{"formula": "ordered Mg0.5Hg0.5Te", "sg": "Cm", "xc": "LDA", "mean electron effective mass [electron masses]": 0.09}